Relaxed structures from a DFT study of a Si vacancy near the interface of SiO2 on Si0.75Ge0.25(110) strained to Si

They can include metastable forms and reference structures, such as a clean host or a free molecule. Learned potentials proposed many of the starting structures, and made any amorphous part.

A periodic cell (Ge24H6O73Si127), relaxed in HSE06:
230
Lattice="10.8886 0 0 0 11.5491 0 -0.1192 0.8476 31.2664" pbc="T T T"
Si 1.523 0.31 0.622
Si 1.515 4.063 0.578
Si 1.485 7.891 0.631
Si 7.947 2.163 0.671
Si 2.863 6.011 0.682
Si 7.978 6.076 0.67
Si 2.751 9.87 0.702
Si 2.915 2.191 0.818
Si 6.729 8.037 0.85
Si 8.092 9.941 0.804
Si 6.649 0.219 0.878
Si 6.698 4.133 0.856
Si 0.023 0.297 2.491
Si 9.52 2.196 2.462
Si 0.028 4.116 2.464
Si 9.522 6.024 2.467
Ge 0.039 7.951 2.55
Si 9.562 9.922 2.609
Si 4.037 6.049 2.702
Si 4.005 9.903 2.69
Si 5.367 0.237 2.796
Si 4.077 2.171 2.807
Ge 5.409 4.125 2.811
Ge 5.406 7.995 2.788
Si 8.18 2.191 4.448
Si 1.255 0.269 4.521
Si 1.308 4.162 4.474
Si 8.226 6.047 4.474
Si 6.814 0.286 4.609
Ge 2.625 2.197 4.641
Si 6.887 4.132 4.632
Si 2.682 6.051 4.579
Si 1.321 7.947 4.585
Si 6.852 7.946 4.646
Ge 2.661 9.906 4.623
Ge 8.21 9.903 4.585
Ge 9.492 2.173 6.449
Si 4.111 6.049 6.449
Si 9.528 6.097 6.428
Si -0.016 0.248 6.481
Si 5.484 0.261 6.537
Ge 0.003 4.153 6.468
Si 5.495 4.15 6.507
Si -0.001 7.99 6.516
Si 5.457 7.979 6.523
Si 4.112 9.905 6.533
Ge 4.107 2.212 6.564
Si 9.541 9.894 6.554
Ge 1.379 0.276 8.429
Si 6.827 0.274 8.45
Si 8.15 2.197 8.425
Si 1.372 4.108 8.437
Si 6.803 4.109 8.426
Ge 2.737 6.062 8.395
Ge 8.146 6.074 8.366
Si 1.374 8.016 8.425
Si 2.738 2.224 8.499
Si 6.775 8.022 8.458
Si 2.775 9.89 8.465
Si 8.172 9.91 8.46
Si 9.525 2.192 10.335
Si 0.015 4.085 10.349
Si 4.103 6.104 10.323
Ge 9.594 6.079 10.312
Si 0.003 0.283 10.392
Si 4.057 2.192 10.421
Ge 5.432 4.141 10.365
Si 5.448 8.007 10.386
Si 0.046 8.053 10.364
Si 4.072 9.898 10.431
Si 9.544 9.923 10.368
Ge 5.472 11.826 10.414
Ge 2.648 6.085 12.184
Si 2.723 2.169 12.342
Si 8.178 2.231 12.257
Si 1.376 4.075 12.259
Si 6.835 4.116 12.271
Ge 8.197 6.075 12.288
Si 6.79 8.011 12.298
Si 1.359 8.079 12.313
Ge 8.217 9.896 12.356
Si 2.749 9.951 12.383
Si 1.323 11.824 12.35
Si 6.846 11.854 12.377
Si 5.457 4.123 14.134
Ge 4.094 6.083 14.086
Si 9.746 6.084 14.102
Si 4.107 2.201 14.243
Ge 9.49 2.338 14.24
Si 0.16 4.167 14.243
Si 5.453 8.023 14.203
Si 0.128 8.014 14.304
Ge 10.78 11.82 14.311
Si 5.468 11.85 14.28
Si 9.484 9.801 14.394
Si 4.081 9.955 14.355
Ge 8.335 6.026 15.941
Si 1.614 4.205 16.144
Si 6.678 4.339 16.092
Si 2.772 2.187 16.166
Si 3.072 6.071 16.218
Si 6.701 7.745 16.156
Si 6.832 11.803 16.191
Si 1.257 11.936 16.243
Ge 8.099 2.323 16.261
Ge 1.52 7.964 16.323
Si 8.015 9.781 16.283
Si 2.675 10.06 16.302
Si 5.293 6.019 17.209
Si 9.623 6.006 17.928
Si 0.309 4.267 18.059
Si 10.812 8 18.142
Si 9.459 9.935 18.126
Si 3.848 1.651 18.166
Si 9.611 2.471 18.15
Si 5.677 11.744 18.201
Si 10.766 11.899 18.228
Si 3.579 10.845 18.336
O 8.547 5.694 19.146
O 8.469 2.967 19.253
H 3.389 2.332 19.402
O 1.299 4.443 19.384
Si 5.327 5.681 19.489
O 6.656 11.592 19.489
O 8.704 9.934 19.601
O 0.686 11.659 19.65
O 2.978 10.401 19.807
Si 8.002 4.373 19.91
O 3.83 5.193 19.857
O 6.39 4.526 19.956
O 5.708 7.097 20.181
Si 2.305 5.231 20.382
Si 0.599 7.815 20.37
Si 7.523 10.628 20.447
O 1.839 6.766 20.547
Si 1.594 10.719 20.613
O 0.946 9.286 20.961
H 10.344 7.307 21.149
O 6.661 9.417 21.08
O 8.682 4.348 21.356
Si 5.958 8.02 21.465
O 8.088 11.637 21.575
O 2.31 4.49 21.818
O 1.752 11.468 22.022
O 4.538 8.361 22.153
O 4.844 3.926 22.518
O 6.818 7.162 22.549
O 3 2.06 22.63
O 6.594 1.999 22.817
Si 3.262 3.643 22.791
Si 8.776 4.685 22.908
Si 7.649 0.784 22.964
O 9.154 6.257 23.117
Si 1.97 0.968 23.222
Si 6.056 3.385 23.455
O 9.919 3.771 23.561
O 7.316 4.391 23.56
Si 8.012 7.284 23.638
O 8.952 1.309 23.731
O 0.625 1.712 23.703
Si 4.352 8.398 23.75
O 8.283 8.886 23.766
O 6.904 11.2 23.814
O 3.056 9.259 24.119
Si 10.119 2.304 24.213
O 2.953 4.007 24.341
O 4.089 6.887 24.285
O 5.697 9.016 24.423
Si 7.124 9.774 24.505
O 2.592 11.775 24.521
O 5.409 3.243 24.947
H 0.267 9.268 25.107
O 0.7 10.12 25.059
Si 2.304 10.292 25.107
O 7.777 6.819 25.177
Si 3.995 3.761 25.564
O 10.025 2.477 25.822
Si 3.617 6.649 25.816
O 2.007 6.811 25.944
O 7.553 10.043 26.032
O 10.293 7.112 26.142
O 4.121 5.195 26.316
O 9.053 4.852 26.396
Si 8.818 6.446 26.36
H 6.481 0.749 26.597
O 3.414 2.644 26.557
O 2.888 10.071 26.605
O 4.313 7.827 26.658
Si 9.436 3.403 27.002
Si 0.79 6.994 26.981
Si 6.712 10.944 27.097
Si 4.048 9.251 27.375
O 5.326 10.2 27.363
O 8.105 2.782 27.681
O 8.195 7.041 27.716
O 1.429 1.313 27.779
Si 2.703 2.286 27.95
O 0.997 8.32 27.864
O 0.783 5.787 28.02
O 10.491 3.536 28.221
O 7.507 10.982 28.498
O 9.917 12.063 28.566
O 2.195 3.658 28.652
O 9.695 9.472 28.717
O 3.746 1.495 28.9
Si 0.786 4.424 28.854
O 3.807 8.828 28.921
Si 7.447 3.36 29.041
O 7.397 4.955 28.964
Si 7.445 6.549 29.048
Si 0.368 9.201 29.048
Si 0.595 12.136 28.954
O 5.923 2.867 29.124
O 5.938 7.141 29.107
O 1.143 10.621 29.116
Si 8.969 10.865 29.114
Si 4.772 7.954 29.889
Si 4.803 2.084 29.965
O 8.312 2.914 30.345
O 8.334 6.977 30.339
O 0.736 1.34 30.381
O 0.562 4.758 30.417
O 0.502 8.524 30.504
O 3.821 6.919 30.691
O 8.902 10.935 30.72
O 5.523 0.928 30.826
H 3.584 10.748 30.838
O 3.997 3.078 30.946
O 5.52 8.981 30.881
H 5.624 5.021 30.991

A periodic cell (Ge24H6O73Si127, charge -1, net moment 1 μB), relaxed in HSE06:
230
Lattice="10.8886 0 0 0 11.5491 0 -0.1192 0.8476 31.2664" pbc="T T T"
Si 1.509 0.313 0.626
Si 1.498 4.077 0.56
Si 1.473 7.9 0.644
Si 7.938 2.172 0.689
Si 2.854 6.023 0.684
Si 7.978 6.087 0.651
Si 2.743 9.877 0.716
Si 2.894 2.202 0.819
Si 6.723 8.044 0.847
Si 8.079 9.952 0.81
Si 6.638 0.229 0.9
Si 6.692 4.146 0.859
Si 0.016 0.307 2.501
Si 9.514 2.208 2.475
Si 0.024 4.13 2.463
Si 9.51 6.035 2.469
Ge 0.033 7.959 2.567
Si 9.554 9.931 2.614
Si 4.026 6.058 2.711
Si 3.999 9.91 2.702
Si 5.352 0.252 2.812
Si 4.06 2.187 2.811
Ge 5.404 4.137 2.817
Ge 5.404 8.001 2.793
Si 1.252 0.281 4.532
Si 8.176 2.205 4.465
Si 1.3 4.177 4.484
Si 8.221 6.058 4.488
Si 6.806 0.3 4.624
Si 6.879 4.145 4.644
Si 2.68 6.063 4.599
Si 1.314 7.958 4.607
Ge 2.659 9.915 4.639
Ge 8.204 9.915 4.595
Ge 2.621 2.212 4.655
Si 6.844 7.956 4.66
Si -0.016 0.26 6.496
Ge 9.49 2.186 6.467
Ge 0 4.17 6.485
Si 5.494 4.166 6.526
Si 4.106 6.063 6.481
Si 9.521 6.111 6.451
Si -0.005 8.001 6.541
Si 5.457 7.991 6.549
Si 5.482 0.275 6.558
Ge 4.103 2.227 6.582
Si 4.109 9.917 6.553
Si 9.535 9.907 6.569
Ge 1.377 0.288 8.45
Si 8.152 2.212 8.446
Si 6.807 4.128 8.443
Ge 2.743 6.077 8.441
Ge 8.15 6.094 8.401
Si 6.822 0.289 8.475
Si 2.734 2.241 8.518
Si 1.368 4.129 8.46
Si 1.368 8.026 8.456
Si 6.773 8.038 8.492
Si 2.772 9.899 8.486
Si 8.173 9.924 8.48
Si 0.004 0.296 10.415
Ge 5.454 0.287 10.435
Si 4.057 2.225 10.439
Si 9.533 2.209 10.354
Si 0.018 4.114 10.378
Ge 5.446 4.16 10.385
Si 4.112 6.124 10.38
Ge 9.585 6.1 10.366
Si 5.462 8.025 10.436
Si 0.053 8.062 10.407
Si 9.544 9.932 10.391
Si 4.066 9.898 10.453
Si 8.174 2.218 12.266
Si 1.361 4.136 12.305
Si 6.849 4.125 12.292
Ge 2.699 6.112 12.284
Ge 8.181 6.105 12.347
Si 1.371 11.851 12.346
Si 2.715 2.223 12.353
Si 6.766 8.029 12.386
Si 1.358 8.074 12.371
Ge 8.23 9.902 12.386
Si 2.751 9.953 12.409
Si 6.835 11.851 12.39
Ge 9.523 2.298 14.22
Si 5.471 4.131 14.151
Si 0.05 4.205 14.243
Ge 4.163 6.124 14.207
Si 4.092 2.225 14.252
Si 9.604 6.125 14.259
Ge 0.007 11.839 14.326
Si 5.454 11.879 14.292
Si 0.12 7.983 14.37
Si 5.525 8.08 14.375
Si 9.568 9.867 14.388
Si 4.091 9.955 14.371
Si 1.486 4.103 16.105
Si 6.734 4.313 16.085
Ge 8.111 6.247 16.096
Si 2.778 2.157 16.2
Ge 8.144 2.35 16.216
Si 8.052 9.879 16.187
Si 6.826 11.884 16.198
Si 3.032 5.844 16.271
Si 2.729 9.967 16.348
Si 1.327 11.871 16.324
Ge 1.544 7.871 16.397
Si 6.552 8.08 16.488
Si 4.888 4.747 17.487
Si 4.212 2.492 18.037
Si 9.548 6.026 17.975
Si 9.587 2.501 18.147
Si 0.271 4.301 18.077
Si 9.423 10.005 18.07
Si 5.505 12.008 18.131
Si 10.752 8.024 18.164
Si 10.747 11.938 18.228
Si 3.912 10.318 18.353
O 8.388 2.951 19.223
O 8.54 5.67 19.25
H 3.346 2.485 19.253
O 1.326 4.499 19.362
O 8.562 10.066 19.486
O 6.459 11.729 19.455
Si 5.286 5.553 19.604
O 3.018 10.707 19.7
O 0.64 11.758 19.676
Si 8.008 4.332 19.982
O 5.761 7.059 20.03
O 6.412 4.513 20.217
O 3.782 5.364 20.182
Si 7.364 10.723 20.329
Si 0.529 7.911 20.389
Si 2.205 5.261 20.492
Si 1.641 10.833 20.543
O 1.618 6.741 20.715
O 1.099 9.353 20.866
O 6.553 9.459 20.955
H 10.224 7.645 21.216
Si 5.97 7.999 21.319
O 8.797 4.208 21.377
O 7.955 11.677 21.505
O 2.167 4.422 21.884
O 1.753 11.502 22.005
O 4.552 8.245 22.07
O 6.889 7.197 22.411
O 4.77 3.954 22.551
O 2.995 2.056 22.723
O 6.512 1.999 22.842
Si 3.195 3.651 22.841
Si 7.584 0.794 22.92
Si 8.79 4.653 22.904
O 9.167 6.229 23.062
Si 1.942 0.957 23.239
Si 6.012 3.411 23.448
O 7.293 4.397 23.498
Si 8.034 7.28 23.555
O 8.912 1.321 23.656
O 0.582 1.676 23.726
O 9.907 3.78 23.652
Si 4.391 8.341 23.667
O 8.329 8.881 23.715
O 6.907 11.183 23.796
O 3.135 9.262 24.036
Si 10.075 2.28 24.221
O 4.098 6.859 24.266
O 5.745 8.95 24.327
H 0.297 9.522 24.311
O 2.91 4.026 24.396
Si 7.146 9.745 24.45
O 2.516 11.713 24.528
O 5.399 3.291 24.96
O 7.782 6.808 25.1
O 0.75 9.788 25.111
Si 2.313 10.199 25.062
Si 3.982 3.78 25.591
O 9.954 2.407 25.835
Si 3.621 6.66 25.803
O 2.017 6.856 25.922
O 7.545 9.995 25.992
O 10.274 7.052 26.124
O 4.104 5.212 26.344
Si 8.789 6.418 26.312
O 8.988 4.815 26.368
H 6.537 0.737 26.53
O 3.426 2.643 26.581
O 4.35 7.831 26.629
O 2.869 10.024 26.572
Si 0.779 7.006 26.943
Si 9.4 3.383 26.996
Si 6.722 10.929 27.042
Si 4.058 9.25 27.343
O 5.306 10.237 27.299
O 8.085 2.763 27.707
O 8.149 7.016 27.666
O 1.425 1.3 27.782
O 0.964 8.297 27.88
Si 2.697 2.275 27.961
O 0.82 5.771 27.963
O 10.476 3.55 28.194
O 7.499 10.961 28.454
O 9.907 12.052 28.557
O 2.179 3.639 28.665
O 9.672 9.461 28.736
Si 0.779 4.433 28.828
O 3.736 1.485 28.918
O 3.825 8.841 28.894
O 7.389 4.951 28.971
Si 7.434 6.548 29.025
Si 0.584 12.123 28.954
O 5.908 2.87 29.142
Si 7.434 3.357 29.06
O 5.928 7.139 29.103
Si 0.347 9.188 29.054
O 1.128 10.607 29.11
Si 8.948 10.861 29.104
Si 4.77 7.965 29.88
Si 4.791 2.082 29.981
O 8.326 6.987 30.314
O 0.72 1.325 30.382
O 8.302 2.916 30.362
O 0.552 4.785 30.39
O 0.484 8.531 30.521
O 3.808 6.945 30.687
O 8.858 10.959 30.706
O 5.515 0.931 30.844
H 3.57 10.75 30.846
O 5.52 8.991 30.871
O 3.983 3.081 30.954
H 5.615 5.023 30.996

A periodic cell (Ge24H6O73Si127, charge -2), relaxed in HSE06:
230
Lattice="10.8886 0 0 0 11.5491 0 -0.1192 0.8476 31.2664" pbc="T T T"
Si 1.506 0.314 0.628
Si 1.494 4.078 0.56
Si 1.47 7.901 0.642
Si 7.936 2.174 0.695
Si 2.852 6.023 0.685
Si 7.976 6.092 0.654
Si 2.741 9.878 0.715
Si 2.889 2.203 0.823
Si 6.718 8.048 0.846
Si 8.076 9.955 0.807
Si 6.634 0.232 0.9
Si 6.691 4.15 0.862
Si 0.014 0.306 2.503
Si 9.513 2.208 2.478
Si 0.022 4.131 2.464
Si 9.508 6.036 2.47
Ge 0.033 7.959 2.567
Si 9.551 9.931 2.612
Si 4.024 6.058 2.712
Si 3.997 9.91 2.701
Si 5.351 0.252 2.813
Si 4.058 2.187 2.813
Ge 5.403 4.138 2.82
Ge 5.402 8.002 2.792
Si 1.251 0.279 4.535
Si 8.177 2.203 4.469
Si 1.3 4.176 4.486
Si 8.222 6.057 4.49
Si 6.805 0.299 4.624
Si 6.878 4.144 4.647
Si 2.68 6.062 4.602
Si 1.314 7.956 4.608
Ge 2.66 9.914 4.64
Ge 8.205 9.913 4.597
Ge 2.621 2.211 4.659
Si 6.843 7.955 4.659
Si -0.013 0.258 6.502
Ge 9.491 2.183 6.472
Ge 0.002 4.167 6.489
Si 5.496 4.163 6.531
Si 4.107 6.06 6.485
Si 9.521 6.108 6.454
Si -0.003 7.997 6.543
Si 5.459 7.988 6.549
Si 5.485 0.271 6.56
Ge 4.104 2.224 6.587
Si 4.11 9.914 6.553
Si 9.537 9.905 6.57
Si 6.809 4.123 8.449
Ge 2.747 6.073 8.449
Ge 8.153 6.089 8.407
Ge 1.38 0.282 8.458
Si 6.823 0.283 8.478
Si 2.737 2.236 8.524
Si 8.154 2.207 8.453
Si 1.371 4.124 8.464
Si 1.371 8.022 8.458
Si 6.774 8.034 8.492
Si 2.777 9.893 8.488
Si 8.177 9.919 8.483
Si 0.009 0.289 10.428
Si 4.061 2.218 10.444
Si 9.537 2.202 10.361
Si 0.022 4.108 10.383
Ge 5.45 4.154 10.394
Si 4.116 6.118 10.39
Ge 9.588 6.095 10.373
Si 5.466 8.02 10.436
Si 0.059 8.056 10.411
Si 9.548 9.926 10.395
Ge 5.458 11.828 10.439
Si 4.067 9.891 10.456
Si 8.181 2.21 12.275
Si 1.369 4.125 12.308
Si 6.856 4.117 12.3
Ge 2.705 6.105 12.296
Si 2.721 2.211 12.358
Ge 8.184 6.101 12.355
Si 6.767 8.025 12.389
Si 1.363 8.068 12.375
Si 2.763 9.942 12.419
Ge 8.234 9.896 12.391
Si 1.376 11.838 12.362
Si 6.839 11.845 12.395
Ge 9.528 2.28 14.234
Si 5.473 4.118 14.157
Si 0.055 4.191 14.244
Ge 4.172 6.116 14.22
Si 4.097 2.208 14.258
Si 9.623 6.117 14.258
Si 5.458 11.859 14.295
Si 0.137 7.98 14.38
Si 5.524 8.08 14.373
Si 4.079 9.949 14.396
Si 9.576 9.858 14.389
Ge 0.023 11.825 14.354
Si 1.505 4.101 16.094
Si 6.742 4.298 16.089
Ge 8.12 6.233 16.085
Si 2.778 2.145 16.205
Ge 8.13 2.321 16.221
Si 8.051 9.871 16.176
Si 6.798 11.86 16.222
Si 3.04 5.852 16.289
Si 1.358 11.837 16.345
Ge 1.596 7.924 16.391
Si 6.564 8.062 16.479
Si 2.84 10.001 16.451
Si 4.884 4.707 17.486
Si 4.231 2.432 18.03
Si 9.565 6.028 17.962
Si 9.596 2.492 18.134
Si 0.279 4.296 18.058
Si 10.777 8.026 18.143
Si 9.427 9.996 18.057
Si 5.419 11.865 18.13
Si 10.747 11.93 18.229
Si 3.979 10.033 18.579
H 3.339 2.485 19.229
O 8.413 2.948 19.226
O 8.556 5.668 19.24
O 1.335 4.503 19.346
O 6.467 11.716 19.432
O 8.565 10.044 19.475
Si 5.297 5.54 19.591
O 0.567 11.756 19.714
O 2.988 10.804 19.753
Si 8.021 4.33 19.969
O 5.794 7.035 20.035
O 6.426 4.501 20.211
O 3.794 5.365 20.188
Si 7.365 10.715 20.306
Si 0.538 7.916 20.372
Si 2.213 5.265 20.474
Si 1.612 10.85 20.558
O 1.622 6.74 20.716
O 1.087 9.355 20.875
O 6.592 9.45 20.987
H 10.227 7.629 21.186
Si 5.971 8 21.302
O 8.803 4.215 21.375
O 7.964 11.676 21.485
O 2.164 4.415 21.866
O 1.663 11.499 22.046
O 4.55 8.251 22.054
O 6.865 7.196 22.429
O 4.766 3.943 22.538
O 2.987 2.045 22.716
O 6.522 2.001 22.828
Si 3.19 3.641 22.819
Si 7.596 0.796 22.892
Si 8.783 4.663 22.896
O 9.159 6.238 23.066
Si 1.924 0.963 23.249
Si 6.012 3.409 23.429
O 7.285 4.403 23.492
O 8.923 1.327 23.635
Si 8.021 7.285 23.553
Si 4.39 8.351 23.646
O 9.894 3.797 23.665
O 8.324 8.883 23.718
O 0.593 1.714 23.772
O 6.92 11.198 23.79
O 3.131 9.267 24.025
Si 10.066 2.294 24.222
O 4.098 6.871 24.258
O 5.732 8.972 24.324
H 0.288 9.572 24.295
O 2.909 4.024 24.377
Si 7.141 9.756 24.436
O 2.513 11.721 24.538
O 5.399 3.285 24.946
O 7.774 6.815 25.104
O 0.75 9.784 25.106
Si 2.312 10.202 25.052
Si 3.981 3.779 25.569
O 9.926 2.409 25.838
Si 3.623 6.661 25.79
O 2.018 6.856 25.921
O 7.535 10.003 25.984
O 10.271 7.053 26.124
O 4.104 5.211 26.325
Si 8.783 6.426 26.311
O 8.976 4.823 26.38
H 6.512 0.738 26.528
O 3.426 2.649 26.571
O 4.353 7.822 26.631
O 2.869 10.015 26.565
Si 0.778 7.008 26.937
Si 9.388 3.389 26.998
Si 6.713 10.931 27.035
Si 4.055 9.242 27.339
O 5.304 10.23 27.313
O 8.077 2.768 27.717
O 8.149 7.026 27.668
O 1.427 1.304 27.779
O 0.961 8.299 27.877
Si 2.699 2.282 27.951
O 0.818 5.776 27.962
O 10.473 3.554 28.192
O 7.5 10.973 28.443
O 9.909 12.058 28.556
O 2.177 3.643 28.657
O 9.671 9.469 28.732
Si 0.776 4.436 28.823
O 3.739 1.493 28.91
O 3.817 8.835 28.891
O 7.395 4.959 28.978
Si 7.435 6.556 29.027
Si 0.346 9.192 29.049
Si 0.586 12.127 28.951
Si 7.431 3.366 29.068
O 5.926 7.14 29.105
O 1.128 10.61 29.104
Si 8.946 10.868 29.098
O 5.903 2.886 29.15
Si 4.765 7.965 29.879
Si 4.786 2.09 29.98
O 8.326 6.997 30.316
O 0.722 1.326 30.381
O 8.3 2.919 30.367
O 0.552 4.785 30.386
O 0.482 8.536 30.516
O 3.806 6.944 30.687
O 8.851 10.963 30.7
O 5.513 0.938 30.84
H 3.563 10.753 30.841
O 5.516 8.994 30.867
O 3.973 3.084 30.953
H 5.617 5.023 30.998

A periodic cell (Ge24H6O73Si127, charge +2), relaxed in HSE06:
230
Lattice="10.8886 0 0 0 11.5491 0 -0.1192 0.8476 31.2664" pbc="T T T"
Si 1.519 0.303 0.608
Si 1.509 4.061 0.558
Si 7.986 6.075 0.644
Si 1.483 7.888 0.635
Si 7.945 2.163 0.669
Si 2.862 6.01 0.666
Si 2.75 9.866 0.696
Si 2.906 2.188 0.81
Si 6.701 4.136 0.846
Si 6.736 8.034 0.842
Si 8.089 9.941 0.8
Si 6.653 0.219 0.893
Si 0.025 0.297 2.487
Si 9.525 2.198 2.457
Si 0.032 4.119 2.458
Si 9.522 6.025 2.459
Ge 0.043 7.947 2.559
Si 9.569 9.92 2.6
Si 4.037 6.047 2.696
Si 4.009 9.9 2.683
Si 5.361 0.239 2.804
Si 4.072 2.174 2.803
Ge 5.411 4.125 2.803
Ge 5.41 7.989 2.785
Si 8.182 2.193 4.443
Si 1.261 0.269 4.515
Si 1.311 4.167 4.47
Si 8.228 6.046 4.471
Si 6.817 0.288 4.61
Ge 2.625 2.2 4.639
Si 6.888 4.133 4.627
Si 2.687 6.052 4.581
Si 1.325 7.947 4.593
Si 6.855 7.945 4.648
Ge 2.665 9.903 4.619
Ge 8.212 9.902 4.576
Ge 9.501 2.175 6.442
Si 9.534 6.099 6.427
Si -0.011 0.247 6.476
Si 5.486 0.262 6.537
Ge 0.008 4.157 6.467
Si 5.498 4.151 6.503
Si 4.116 6.051 6.458
Si 0.003 7.989 6.526
Si 5.459 7.98 6.531
Si 4.115 9.906 6.529
Si 9.544 9.895 6.547
Ge 4.11 2.214 6.559
Ge 1.387 0.276 8.424
Si 6.831 0.279 8.448
Si 8.16 2.199 8.418
Si 1.378 4.115 8.439
Si 6.816 4.112 8.415
Ge 2.749 6.064 8.414
Ge 8.152 6.078 8.366
Si 1.376 8.013 8.44
Si 2.742 2.227 8.497
Si 6.787 8.025 8.47
Si 2.776 9.885 8.461
Si 8.178 9.913 8.455
Si 9.537 2.196 10.326
Ge 9.595 6.086 10.319
Si 0.008 0.287 10.388
Si 4.065 2.209 10.416
Si 0.021 4.097 10.353
Ge 5.454 4.138 10.354
Si 4.123 6.103 10.351
Si 0.054 8.05 10.39
Si 5.46 8.008 10.41
Si 4.074 9.889 10.425
Si 9.553 9.924 10.36
Ge 5.464 11.822 10.407
Si 8.193 2.199 12.245
Ge 2.688 6.098 12.237
Si 2.725 2.212 12.33
Si 1.368 4.118 12.272
Si 6.849 4.095 12.264
Ge 8.192 6.062 12.306
Si 6.815 8.007 12.339
Si 1.376 11.848 12.313
Si 1.36 8.066 12.354
Si 2.745 9.948 12.37
Ge 8.242 9.905 12.361
Si 6.839 11.846 12.363
Si 5.481 4.108 14.126
Si 4.074 2.225 14.244
Ge 9.532 2.295 14.209
Si 0.101 4.165 14.234
Ge 4.105 6.046 14.186
Si 9.671 6.084 14.166
Si 5.385 8.052 14.255
Si 9.61 9.858 14.34
Si 4.068 10.003 14.34
Ge 0.04 11.848 14.318
Si 5.459 11.899 14.264
Si 0.139 7.963 14.371
Si 7.059 8.073 15.822
Si 6.691 4.285 16.082
Ge 8.248 6.066 16.071
Si 2.802 2.167 16.221
Ge 8.182 2.38 16.218
Si 1.465 4.089 16.151
Si 8.156 10.048 16.217
Si 6.806 11.963 16.177
Si 3.019 5.827 16.28
Si 2.648 9.903 16.272
Ge 1.487 7.806 16.442
Si 1.313 11.895 16.373
Si 4.898 4.818 17.514
Si 9.567 6.012 18.041
Si 5.551 0.621 18.14
Si 4.209 2.596 18.069
Si 0.273 4.276 18.144
Si 3.643 10.822 18.15
Si 9.557 2.507 18.197
Si 10.738 8.01 18.243
Si 9.443 9.996 18.155
Si 10.726 11.956 18.291
O 8.332 2.943 19.232
O 8.466 5.652 19.21
H 3.358 2.521 19.29
O 1.324 4.47 19.409
O 6.362 11.638 19.444
O 8.501 10.058 19.494
O 2.992 10.837 19.611
Si 5.274 5.571 19.661
O 0.613 11.789 19.732
Si 7.976 4.327 20.015
O 5.737 7.087 20.032
O 6.381 4.508 20.239
O 3.756 5.361 20.165
Si 7.315 10.709 20.377
Si 0.554 7.928 20.471
Si 2.196 5.243 20.552
Si 1.645 10.883 20.583
O 1.597 6.721 20.741
O 1.229 9.359 20.794
O 6.506 9.448 20.972
H 10.261 7.761 21.329
O 8.816 4.237 21.364
Si 5.938 7.987 21.375
O 7.908 11.716 21.478
O 2.18 4.42 21.931
O 1.829 11.523 22.016
O 4.508 8.217 22.088
O 6.878 7.17 22.415
O 4.782 3.981 22.574
O 3.026 2.065 22.747
O 6.511 2.019 22.845
Si 7.58 0.813 22.934
Si 3.218 3.656 22.9
Si 8.811 4.663 22.915
O 9.173 6.245 23.038
Si 1.976 0.97 23.286
Si 6.023 3.428 23.475
O 7.312 4.406 23.489
O 8.931 1.333 23.614
O 9.932 3.779 23.63
Si 8.034 7.278 23.566
O 0.6 1.681 23.714
Si 4.35 8.335 23.7
O 8.294 8.881 23.697
O 6.908 11.186 23.779
O 3.082 9.24 24.055
Si 10.091 2.278 24.216
O 4.089 6.846 24.288
O 5.718 8.965 24.299
O 2.928 4.027 24.444
Si 7.125 9.749 24.451
O 2.555 11.72 24.555
O 5.421 3.305 24.983
O 0.686 10.012 24.97
O 7.809 6.8 25.104
H 0.243 9.18 25.139
Si 2.283 10.21 25.079
Si 4.008 3.781 25.64
O 9.954 2.401 25.821
Si 3.64 6.656 25.84
O 2.035 6.845 25.967
O 7.518 9.992 25.989
O 10.305 7.081 26.123
Si 8.822 6.42 26.32
O 9.044 4.821 26.361
O 4.133 5.214 26.384
H 6.558 0.752 26.529
O 3.456 2.633 26.611
O 4.38 7.844 26.628
O 2.834 9.982 26.582
Si 9.411 3.375 26.993
Si 0.792 6.976 26.985
Si 6.71 10.941 27.044
Si 4.057 9.256 27.349
O 5.274 10.281 27.283
O 8.081 2.773 27.684
O 8.178 7.01 27.669
O 1.432 1.286 27.78
O 0.964 8.288 27.893
Si 2.703 2.257 27.98
O 0.794 5.747 27.996
O 10.481 3.512 28.199
O 7.49 10.948 28.454
O 9.904 12.043 28.546
O 2.181 3.622 28.681
O 9.669 9.452 28.731
Si 0.772 4.397 28.847
O 3.731 1.462 28.943
O 3.836 8.839 28.897
Si 0.579 12.115 28.948
Si 7.433 3.353 29.044
O 7.386 4.947 28.968
Si 7.447 6.543 29.022
O 5.91 2.853 29.132
O 5.947 7.147 29.099
Si 0.34 9.182 29.065
O 1.121 10.599 29.124
Si 8.944 10.854 29.095
Si 4.782 7.959 29.877
Si 4.802 2.068 29.982
O 8.305 2.908 30.346
O 8.341 6.974 30.314
O 0.714 1.322 30.378
O 0.541 4.75 30.408
O 0.474 8.519 30.53
O 3.819 6.931 30.678
O 8.864 10.952 30.7
O 5.527 0.917 30.846
H 3.589 10.737 30.838
O 5.52 8.981 30.884
O 4.008 3.072 30.965
H 5.614 5.02 30.992
